Computed values

substitutional Zr on the Ti site in amorphous Ti42C17N41, averaged over sites | PBEsol on r2SCAN geometries (remark: not checked against measurements; a learned potential made the glass; sites were chosen for an easy hop of the host's atom) | migration energy for exchange with a neighbouring Ti vacancy: 1.01 eV
substitutional Rh on the Ti site in amorphous Ti35Al15N50, averaged over sites | PBEsol on r2SCAN geometries (remark: not checked against measurements; a learned potential made the glass; other atoms move most in some hops; some hops don't start from their lowest state; sites were chosen for an easy hop of the host's atom) | migration energy for exchange with a neighbouring Ti vacancy: 0.28 eV
Pt on Ti's site in amorphous Ti42C17N41, mean over sites | RPBE on r2SCAN geometries (remark: not checked against measurements; a learned potential made the glass; some hops don't start from their lowest state; sites were chosen for an easy hop of the host's atom) | migration energy for exchange with a neighbouring Ti vacancy: 0.83 eV
substitutional Ru on the Ti site in amorphous TiSi, averaged over sites | r2SCAN meta-GGA (remark: not checked against measurements; a learned potential made the glass; sites were chosen for an easy hop of the host's atom) | migration energy for exchange with a neighbouring Ti vacancy: 0.88 eV
substitutional Be on the Ti site in amorphous Ti42C17N41, averaged over sites | r2SCAN meta-GGA (remark: not checked against measurements; a learned potential made the glass; sites were chosen for an easy hop of the host's atom) | migration energy for exchange with a neighbouring Ti vacancy: 0.80 eV
Al on Ti's site in amorphous Ti35Al15N50, mean over sites | RPBE on r2SCAN geometries (remark: not checked against measurements; a learned potential made the glass; some hops end in hardly any well; sites were chosen for an easy hop of the host's atom) | migration energy for exchange with a neighbouring Ti vacancy: 0.36 eV | ΔQ relative to Ti self-diffusion (ΔE_m − E_b, vacancy mechanism, E_b > 0 for attraction): -0.27 eV
substitutional Al on the Ti site in amorphous Ti42Si8N50, averaged over sites | RPBE on r2SCAN geometries (remark: not checked against measurements; a learned potential made the glass; sites were chosen for an easy hop of the host's atom) | migration energy for exchange with a neighbouring Ti vacancy: 0.65 eV
substitutional Mo on the Ti site in amorphous TiB2, averaged over sites | RPBE on r2SCAN geometries (remark: not checked against measurements; a learned potential made the glass; sites were chosen for an easy hop of the host's atom) | migration energy for exchange with a neighbouring Ti vacancy: 2.36 eV
substitutional Ir on the Ti site in amorphous TiB2, averaged over sites | RPBE on r2SCAN geometries (remark: not checked against measurements; a learned potential made the glass; sites were chosen for an easy hop of the host's atom) | migration energy for exchange with a neighbouring Ti vacancy: 1.29 eV
substitutional W on the Ti site in amorphous Ti47N33O20, averaged over sites | PBEsol on r2SCAN geometries (remark: not checked against measurements; a learned potential made the glass; the electronic state varies in some hops; sites were chosen for an easy hop of the host's atom) | migration energy for exchange with a neighbouring Ti vacancy: 1.61 eV | ΔQ relative to Ti self-diffusion (ΔE_m − E_b, vacancy mechanism, E_b > 0 for attraction): 0.83 eV
substitutional Si on the Ti site in amorphous Ti47N33O20, averaged over sites | PBEsol on r2SCAN geometries (remark: not checked against measurements; a learned potential made the glass; sites were chosen for an easy hop of the host's atom) | migration energy for exchange with a neighbouring Ti vacancy: 0.79 eV
substitutional W on the Ti site in amorphous TiSi, averaged over sites | r2SCAN meta-GGA (remark: not checked against measurements; a learned potential made the glass; sites were chosen for an easy hop of the host's atom) | migration energy for exchange with a neighbouring Ti vacancy: 1.26 eV
substitutional Si on the Ti site in amorphous Ti42Si8N50, averaged over sites | r2SCAN meta-GGA (remark: not checked against measurements; a learned potential made the glass; sites were chosen for an easy hop of the host's atom) | migration energy for exchange with a neighbouring Ti vacancy: 1.25 eV
substitutional Sb on the Ti site in amorphous Ti42C17N41, averaged over sites | r2SCAN meta-GGA (remark: not checked against measurements; a learned potential made the glass; other atoms move most in some hops; sites were chosen for an easy hop of the host's atom) | migration energy for exchange with a neighbouring Ti vacancy: 0.96 eV
substitutional Mo on the Ti site in amorphous Ti35Al15N50, averaged over sites | r2SCAN meta-GGA (remark: not checked against measurements; a learned potential made the glass; the electronic state varies in some hops; sites were chosen for an easy hop of the host's atom) | migration energy for exchange with a neighbouring Ti vacancy: 0.70 eV
substitutional Mo on the Ti site in amorphous Ti38B25N37, averaged over sites | PBEsol on r2SCAN geometries (remark: not checked against measurements; a learned potential made the glass; the electronic state varies in some hops; sites were chosen for an easy hop of the host's atom) | migration energy for exchange with a neighbouring Ti vacancy: 1.95 eV | ΔQ relative to Ti self-diffusion (ΔE_m − E_b, vacancy mechanism, E_b > 0 for attraction): 0.89 eV
substitutional Sn on the Ti site in amorphous TiN, averaged over sites | r2SCAN meta-GGA (remark: not checked against measurements; a learned potential made the glass; sites were chosen for an easy hop of the host's atom) | migration energy for exchange with a neighbouring Ti vacancy: 0.66 eV
substitutional W on the Ti site in amorphous Ti35Al15N50, averaged over sites | PBEsol on r2SCAN geometries (remark: not checked against measurements; a learned potential made the glass; sites were chosen for an easy hop of the host's atom) | migration energy for exchange with a neighbouring Ti vacancy: 0.74 eV
substitutional Ru on the Ti site in amorphous Ti35Al15N50, averaged over sites | r2SCAN meta-GGA (remark: not checked against measurements; a learned potential made the glass; some hops don't start from their lowest state; sites were chosen for an easy hop of the host's atom) | migration energy for exchange with a neighbouring Ti vacancy: 0.55 eV
substitutional Na on the Ti site in amorphous Ti42Si8N50, averaged over sites | RPBE on r2SCAN geometries (remark: not checked against measurements; a learned potential made the glass; other atoms move most in some hops; some hops don't start from their lowest state; sites were chosen for an easy hop of the host's atom) | migration energy for exchange with a neighbouring Ti vacancy: 0.22 eV
substitutional Mg on the Ti site in amorphous Ti42Si8N50, averaged over sites | RPBE on r2SCAN geometries (remark: not checked against measurements; a learned potential made the glass; some hops don't start from their lowest state; sites were chosen for an easy hop of the host's atom) | migration energy for exchange with a neighbouring Ti vacancy: 0.46 eV
substitutional Ag on the Ti site in amorphous Ti38B25N37, averaged over sites | RPBE on r2SCAN geometries (remark: not checked against measurements; a learned potential made the glass; only 1 site gave a value; sites were chosen for an easy hop of the host's atom) | migration energy for exchange with a neighbouring Ti vacancy: 0.26 eV | ΔQ relative to Ti self-diffusion (ΔE_m − E_b, vacancy mechanism, E_b > 0 for attraction): -0.86 eV
substitutional Ir on the Ti site in amorphous Ti38B25N37, averaged over sites | PBEsol on r2SCAN geometries (remark: not checked against measurements; a learned potential made the glass; sites were chosen for an easy hop of the host's atom) | migration energy for exchange with a neighbouring Ti vacancy: 1.81 eV
substitutional Rh on the Ti site in amorphous Ti38B25N37, averaged over sites | PBEsol on r2SCAN geometries (remark: not checked against measurements; a learned potential made the glass; sites were chosen for an easy hop of the host's atom) | migration energy for exchange with a neighbouring Ti vacancy: 1.44 eV
Al on Ti's site in amorphous TiB2, mean over sites | RPBE on r2SCAN geometries (remark: not checked against measurements; a learned potential made the glass; other atoms move most in some hops; some hops end in hardly any well; sites were chosen for an easy hop of the host's atom) | migration energy for exchange with a neighbouring Ti vacancy: 0.81 eV | ΔQ relative to Ti self-diffusion (ΔE_m − E_b, vacancy mechanism, E_b > 0 for attraction): -0.97 eV
substitutional Ge on the Ti site in amorphous TiN, averaged over sites | r2SCAN meta-GGA (remark: not checked against measurements; a learned potential made the glass; some hops don't start from their lowest state; sites were chosen for an easy hop of the host's atom) | migration energy for exchange with a neighbouring Ti vacancy: 0.84 eV
B on Ti's site in amorphous Ti42C17N41, mean over sites | RPBE on r2SCAN geometries (remark: not checked against measurements; a learned potential made the glass; sites were chosen for an easy hop of the host's atom) | migration energy for exchange with a neighbouring Ti vacancy: 1.55 eV
substitutional Al on the Ti site in amorphous TiN, averaged over sites | PBEsol on r2SCAN geometries (remark: not checked against measurements; a learned potential made the glass; some hops don't start from their lowest state; sites were chosen for an easy hop of the host's atom) | migration energy for exchange with a neighbouring Ti vacancy: 0.61 eV
substitutional Ag on the Ti site in amorphous Ti42Si8N50, averaged over sites | r2SCAN meta-GGA (remark: not checked against measurements; a learned potential made the glass; sites were chosen for an easy hop of the host's atom) | migration energy for exchange with a neighbouring Ti vacancy: 0.28 eV
Si on Ti's site in amorphous Ti42C17N41, mean over sites | r2SCAN meta-GGA (remark: not checked against measurements; a learned potential made the glass; some hops end in hardly any well; sites were chosen for an easy hop of the host's atom) | migration energy for exchange with a neighbouring Ti vacancy: 1.14 eV
substitutional K on the Ti site in amorphous Ti42C17N41, averaged over sites | RPBE on r2SCAN geometries (remark: not checked against measurements; a learned potential made the glass; only 1 site gave a value; sites were chosen for an easy hop of the host's atom) | migration energy for exchange with a neighbouring Ti vacancy: 1.60 eV
substitutional In on the Ti site in amorphous TiN, averaged over sites | PBEsol on r2SCAN geometries (remark: not checked against measurements; a learned potential made the glass; some hops end in hardly any well; sites were chosen for an easy hop of the host's atom) | migration energy for exchange with a neighbouring Ti vacancy: 0.46 eV | ΔQ relative to Ti self-diffusion (ΔE_m − E_b, vacancy mechanism, E_b > 0 for attraction): -1.13 eV